Computed values

DFT-PBE predicts that α-Ta₂C (P3̄m1, #164) has a computed band gap of 0.00 eV. In experiments on Ta2C (P-3m1), the band gap is 0 eV (a metal, no gap).
PET-OMat-S (machine-learned potential) gives the platinum palladium nickel germanide PtPd₂NiGe₄ (Pm, #6) (remark: without LO-TO splitting) a top optical phonon of 244 cm-1.
HSE06+D3(BJ)-ATM predicts that the potassium silver lutetium chloride K₂AgLuCl₆ (Fm3̄m, #225) (external pressure of 2 GPa) has a computed band gap of 4.99 eV.
DFT-PBEsol gives TaNb2C3 (Immm) (on the lattice of TaNb2N3) a density of states within about 0.2 eV of the Fermi level of 0.311 states/eV per atom.
DFT-PBE gives the strontium titanium oxide SrTiO₃ (P4mm, #99) an energy of formation of -3.14 eV/atom. In the lab, SrTiO3 (Pm-3m) shows a formation enthalpy of -1680.7 kJ/mol (298 K).
DFT-PBEsol predicts that beta-Ta (P42/mnm) has a lattice constant a of 10.12 Å, a lattice constant c of 5.280 Å, a density of 16.67 g/cm³, a mean distance to the nearest neighbour of 2.702 Å and a shortest distance from Ta to another atom of 2.632 Å. Experimentally, it has a = 10.194, c = 5.313 Å (β) and a density of 16.326 g/cm³ (β).
DFT-PBE predicts that a sheet of HfTaSe4 has a work function of 4.87 eV.
MACE-MPA-0 (machine-learned potential) gives MgCdZn2S4 (P3m1) a shear modulus (Hill average) of 22.46 GPa, a Young's modulus (Hill average) of 59.86 GPa, an elastic constant C11 of 90.35 GPa, an elastic constant C12 of 46.44 GPa, an elastic constant C13 of 38.35 GPa and an elastic constant C33 of 110.0 GPa.
MACE-MPA-0+D3(BJ) (machine-learned potential) gives Sn2S3Se (P3m1) an energy of formation of -0.51 eV/atom.
DFT-PBEsol predicts that LiCu4PAs2 (P4/mmm) has an energy of formation of 0.01 eV/atom.
DFT-PBE predicts that a nanosheet of ordered Hf₀.₇₅Ti₀.₂₅S₂ (+2% in-plane biaxial strain) has an ionization energy of 6.31 eV.
MS2 predicts that the tin cadmium selenide SnCdSe₂ (P4/mmm, #123) (uniaxial [001] strain of -1.2%) has a volume of 24.3 Å³/atom.
PET-MAD-S 1.6 (machine-learned potential) predicts that Sb₂S₂Te (I4/mmm, #139) (external pressure of 4.5 GPa) has a volume of 23.7 Å³/atom.
DFT-PBEsol gives ordered Sc₂Hf₀.₅Zr₀.₅O₅ (Amm2, #38) (under biaxial strain of -1.5% in the (001) plane, other dimensions fixed) an energy relative to the unstrained cell of 8.101 meV/atom and a mean in-plane stress, positive in tension of -6.249 GPa.
DFT-PBEsol gives SnC₂O₆ (C2, #5) a density of 4.470 g/cm³, a mean distance to the nearest neighbour of 1.442 Å, a lattice constant a of 8.630 Å, a lattice constant b of 4.078 Å, a lattice constant c of 5.041 Å and a β of the conventional cell of 91.30 °.
r2SCAN+rVV10 predicts that HfSi2C2Sn (Imm2) has a density of states within about 0.2 eV of the Fermi level of 0.162 states/eV per atom.